Calculated properties

According to LDA, NaSeO₄ (P1̄, triclinic) has a volume of 13.4 Å³/atom.